Simulation summary

crystal	space group	system	theory	remark	result
(100)-oriented orthorhombic Hf0.5Zr0.5O2 on amorphous SiO2	-	Hf atom (bonded to 6 O at 1.94 to 2.56 Å; 2.5 Å from the defect's centre; 1.3 Å into the orthorhombic Hf0.5Zr0.5O2 from the interface) at an O vacancy (charge 0; 3.0 Å into the orthorhombic Hf0.5Zr0.5O2 from the interface) in a stack	r2SCAN ΔSCF on HSE06 geometries	atoms' shifts narrowly missed their lab check; one small model of the interface; the alloy is an ordered stand-in; the frozen core made Hf's shifts 21% too large in test molecules	Hf 4f BE shift with respect to the mean line of pristine o-Hf0.5Zr0.5O2 -0.76 eV
a-HfO2 on a-Al2O3	-	Hf atom (bonded to 5 O at 2.03 to 2.76 Å; 1.8 Å from the defect's centre; 0.5 Å into the amorphous HfO2 from the interface) at an O vacancy (charge -2; 0.5 Å into the amorphous HfO2 from the interface) in a stack	PBEsol ΔSCF on HSE06 geometries	atoms' shifts narrowly missed their lab check; one small model of the interface; includes a wider rearrangement of the stack; the frozen core made Hf's shifts 21% too large in test molecules	hafnium 4f binding energy minus its average over the interior of the amorphous HfO2 lacking the defect -0.82 eV; initial-state part of ΔEB(Hf 4f) w.r.t. the mean EB of interior sites in amorphous HfO2 with the defect absent -0.30 eV; screening contribution to the Hf 4f binding-energy shift with respect to the average inside the a-HfO2 without the defect -0.52 eV
HfZrO4	Pc	lanthanum-aluminum pair (La(Hf)–Al(Zr)), polar orthorhombic phase, Hf and Zr in alternate (001) planes, charge -2, atom: Hf with 7 O at 1.99 to 2.31 Å, 3.8 Å from the defect	HSE06 ΔSCF on r2SCAN geometries	such values missed their lab check, which had only other elements; the frozen core may make Hf's shifts 10 to 20% too large	change in hafnium 4f binding energy from its perfect-crystal value -0.57 eV
monoclinic HfO2	-	lithium-lanthanum pair (Li(i)–La(Hf)), charge 0, atom: Hf with 7 O at 2.00 to 2.40 Å and 1 Li at 2.50 Å, 2.5 Å from the defect	PBEsol ΔSCF on r2SCAN geometries	such values missed their lab check, which had only other elements; the frozen core may make Hf's shifts 10 to 20% too large	change in hafnium 4f binding energy from its perfect-crystal value -0.11 eV
HfO2/SiO2 on Si(110)	-	Hf atom (bonded to 6 O at 1.97 to 2.53 Å; 1.9 Å from the defect's centre; 1.1 Å into the amorphous HfO2 from the SiO2/HfO2 interface nearest the channel's upper face) at an O vacancy (charge 0; 0.9 Å into the amorphous HfO2 from the SiO2/HfO2 interface nearest the channel's upper face) in a stack	r2SCAN ΔSCF on HSE06 geometries	atoms' shifts narrowly missed their lab check; one small model of the interface; a final state kept from drawing electrons into an empty level; the frozen core made Hf's shifts 21% too large in test molecules	hafnium 4f binding energy minus its average over the interior of the amorphous HfO2 lacking the defect -0.47 eV
monoclinic HfO2(001)/amorphous SiO2 stack	-	Hf atom (bonded to 6 O at 2.07 to 2.53 Å and 1 Hf at 3.24 Å; 1.7 Å from the defect's centre; 1.4 Å into the monoclinic HfO2 from the interface) at an O vacancy (charge 0; 0.7 Å into the monoclinic HfO2 from the interface) in a stack	HSE06 ΔSCF	atoms' shifts narrowly missed their lab check; one small model of the interface; the frozen core made Hf's shifts 21% too large in test molecules	Hf 4f CLS vs. the same atom with the defect absent -0.56 eV
a-HfO2 on a-In3GaZn2O8	-	Hf atom (bonded to 6 O at 1.98 to 2.30 Å; 3.4 Å from the defect's centre; at the interface) at an O vacancy with added 2 H (charge +4; 0.7 Å into the amorphous HfO2 from the interface) in a stack	PBEsol ΔSCF on HSE06 geometries	atoms' shifts narrowly missed their lab check; one small model of the interface; includes a wider rearrangement of the stack; the passivant doesn't stay bonded at the defect; the frozen core made Hf's shifts 21% too large in test molecules	hafnium 4f binding energy minus its average over the interior of the amorphous HfO2 lacking the defect 0.41 eV; initial-state part of ΔEB(Hf 4f) w.r.t. the mean EB of interior sites in amorphous HfO2 with the defect absent 0.40 eV; screening contribution to the Hf 4f binding-energy shift with respect to the average inside the a-HfO2 without the defect 0.01 eV
hexagonal La2O3	P-3m1	Al on La's site next to Hf on La's site, charge -1, atom: Hf with 5 O at 2.04 to 2.34 Å and 1 Al at 3.14 Å, part of the defect	PBEsol ΔSCF on r2SCAN geometries	such values missed their lab check, which had only other elements; the frozen core may make Hf's shifts 10 to 20% too large	Hf 4f XPS chemical shift vs. Hf on the La site (q = +1) -1.08 eV
beta-Ga2O3	-	hafnium-carbon pair (Hf(Ga)–C(O)), charge -1, on the Ga site with 6 O at 1.94 to 2.08 Å and the O site with 4 Ga at 1.87 to 2.08 Å, atom: Hf with 5 O at 2.00 to 2.25 Å and 1 C at 2.10 Å, part of the defect	r2SCAN ΔSCF	such values missed their lab check, which had only other elements; the frozen core may make Hf's shifts 10 to 20% too large	Hf 4f XPS chemical shift vs. Hf on the Ga site (q = +1) -1.89 eV; initial-state component of the Hf 4f XPS chemical shift, referenced to hafnium substituting for gallium in the +1 charge state -1.63 eV; final-state contribution to the Hf 4f core-level shift relative to Hf on the Ga site in charge state +1 -0.26 eV
amorphous HfO2 on amorphous InGaZnO4	-	Hf atom (bonded to 5 O at 2.05 to 2.12 Å; 2.1 Å from the defect's centre; 1.3 Å into the amorphous HfO2 from the interface) at an O vacancy (charge 0; 1.8 Å into the amorphous HfO2 from the interface) in a stack	HSE06 ΔSCF	atoms' shifts narrowly missed their lab check; one small model of the interface; this charge may be bound only by the small cell; the frozen core made Hf's shifts 21% too large in test molecules	hafnium 4f binding energy minus its average over the interior of the amorphous HfO2 lacking the defect -0.66 eV
HfO2/Si(001) stack	-	Hf atom (bonded to 5 O at 1.99 to 2.08 Å and 1 Cl at 2.73 Å; bonded to the added Cl; 2.5 Å into the amorphous HfO2 from the interface) at a Si dangling bond (backed by three Si) with added Cl (charge 0; at the interface) in a stack	HSE06 ΔSCF	atoms' shifts narrowly missed their lab check; one small model of the interface; the frozen core made Hf's shifts 21% too large in test molecules	Hf 4f CLS vs. the same atom with the defect absent -0.24 eV
W(110)/monoclinic HfO2(010)/W(110) with an excess of 5.6 O atoms nm⁻²	-	Hf atom (bonded to 6 O at 2.03 to 2.17 Å; 2.0 Å from the defect's centre; 2.8 Å into the monoclinic HfO2(010) from the electrode's outer plane) at an O vacancy (1.8 Å into the monoclinic HfO2(010) from the electrode's outer plane) in a stack	PBEsol ΔSCF on r2SCAN geometries	atoms' shifts narrowly missed their lab check; one small model of the interface; without the defect, a final state screened by an electron from the metal, up to 1 eV under the poorly screened one; a final state screened by an electron from the metal, up to 1 eV under the poorly screened one; the frozen core made Hf's shifts 21% too large in test molecules	Hf 4f CLS vs. the same atom with the defect absent -0.70 eV; contribution of initial-state effects to the hafnium 4f XPS shift compared with the same atom without the defect -0.33 eV; final-state component of the Hf 4f CLS vs. the same atom in the defect-free cell -0.37 eV